Computed values

The B$_{\mathrm{C}}$ defect in Nb$_{2}$CN (P6$_{3}$/mmc, hexagonal) (substituted fraction x = 1/8) was studied in PBEsol+DMFT, where its long-time d-shell moment in the paramagnet (maximum over sites) equals 0.077 μB and its largest instantaneous d-shell magnetic moment equals 1.645 μB.
The (10$\bar{1}$0) facet of Zr$_{6}$RuIn (R$\bar{3}$, rhombohedral) (9.3 Å thick film) was studied in HSE (remark: doubtful: it includes the strain energy of another functional's geometry), where its surface energy per unit area equals 1.86 J m⁻².
Within r²SCAN, Ag$_{3}$SF$_{2}$ (Immm, orthorhombic) is found to have a density of electronic states g(E) within roughly 0.2 eV on either side of the Fermi level of 0.292 states/eV per atom.
Within r²SCAN+rVV10, Ga substituting for Ge in CaB2GeO6 (R-3) (1 in 4) is found to have a substitutional energy of 1.84 eV.
Within vdW-DF-cx, Sr$_{3}$Zn$_{6}$Al$_{3}$Si$_{2}$Ge (C2, monoclinic) is found to have a density of electronic states g(E) within roughly 0.4 eV on either side of the Fermi level of 0.232 states/eV per atom.
The Ti$_{\mathrm{Sc}}$ defect (site 1 of 3) in MgSc$_{3}$Pt$_{2}$ (Pmc2$_{1}$, orthorhombic) (substituted fraction x = 1/12) was studied in r²SCAN+SOC, where its substitutional energy equals 0.89 eV.
Within PBEsol+DMFT, Cr$_{15}$Co (Pm$\bar{3}$m, cubic) is found to have a long-time d-shell moment in the paramagnet (maximum over sites) of 1.019 μB and a largest instantaneous d-shell magnetic moment of 2.117 μB.
Within HISS, A15 Nb$_{3}$In is found to have a density of electronic states g(E) within roughly 0.4 eV on either side of the Fermi level of 1.028 states/eV per atom.
Y$_{4}$Ni$_{8}$AlGaGe$_{6}$ (I$\bar{4}$2m, tetragonal) was studied in PET-OMat-S (machine-learned potential), where its formation enthalpy equals -0.70 eV/atom.
Within GGA-PBEsol, Cd$_{4}$ZnHgS$_{4}$Se$_{2}$ (Cm, monoclinic) is found to have an electron effective mass m* of 0.08 m_0.
Within HSE, Y$_{4}$ScS$_{4}$ (I4/m, tetragonal) is found to have a calculated band gap of 0.00 eV.
Within GGA-PBEsol, W substituting for Ti in Mg2TiO4 (P4122) (1 in 4) is found to have a net spin magnetic moment per cell of 1.999 μB and a largest local spin magnetic moment μ$_{spin}$ of 0.968 μB.
Within HSE, Pb$_{2}$CdSSe$_{2}$ (I4mm, tetragonal) is found to have a calculated band gap of 0.44 eV.
Within mBEEF, a free-standing 2D crystal of ordered GeSe$_{0.75}$Te$_{0.25}$ (P2$_{1}$/m, monoclinic) (N = 2 layers) is found to have a conduction band minimum below the vacuum level of 3.70 eV.
Within r²SCAN+D3(BJ), a neutral Ta vacancy (next to 4 Se and 2 Te) in Ta2Mo2Se7Te (Pm) (24-atom cell) is found to have a density of electronic states g(E) within roughly 0.4 eV on either side of the Fermi level of 0.458 states/eV per atom.
Within rev-vdW-DF2, the (110) facet of RuPd$_{5}$GeSi$_{2}$ (Amm2, orthorhombic) (6.9 Å thick film) is found to have a density of electronic states g(E) within roughly 0.2 eV on either side of the Fermi level of 0.489 states/eV per atom.
Within HSE, the Nb$_{\mathrm{Sn}}$ defect in rock salt SnTe (substituted fraction x = 1/16) (remark: doubtful: it includes the strain energy of another functional's geometry) is found to have a substitutional energy of 0.80 eV.
Within vdW-DF-C09, a thin film exposing the (11$\bar{2}$0) face of TaNi$_{2}$P$_{2}$ (around 15 Å in thickness, indices relative to the ordered structure's axes, outermost Ni exchanged for Ru) is found to have a density of electronic states g(E) within roughly 0.2 eV on either side of the Fermi level of 0.585 states/eV per atom.
Gd3YCu2O8 (Amm2) was studied in r²SCAN, where its mean atomic volume equals 12.6 Å3/atom.
Within HSE, Ti$_{2}$V$_{6}$C$_{4}$As$_{3}$P (Cm, monoclinic) (remark: doubtful: it includes the strain energy of another functional's geometry) is found to have an excess enthalpy over a mechanical mixture of P3m1 TiV$_{3}$C$_{2}$P$_{2}$ and P3m1 TiV$_{3}$C$_{2}$As$_{2}$ of 6.254 meV per atom.
Within AM05, Hf$_{2}$Ti$_{2}$SSe$_{7}$ (P3m1, trigonal) (remark: doubtful: the average over energy may be far from the value at the Fermi level itself, and can even change the other way) is found to have a density of electronic states g(E) within roughly 0.4 eV on either side of the Fermi level of 0.283 states/eV per atom.
The V$_{\mathrm{Sb}}$[0] defect in RhSbO$_{4}$ (I4$_{1}$md, tetragonal) (supercell size: 24 atoms) was studied in GGA-PBEsol, where its density of electronic states g(E) within roughly 0.4 eV on either side of the Fermi level equals 0.523 states/eV per atom.
Within PET-OMat-S (machine-learned potential), ZrV3Co2 (Fmm2) is found to have an ω$_{max}$(Γ) of the simulation cell of 301.2 cm-1.
Within r²SCAN, the (10$\bar{1}$0) facet of Sc$_{2}$HfZn$_{6}$ (P6/mmm, hexagonal) (12.9 Å thick film) is found to have a workfunction of 4.29 eV.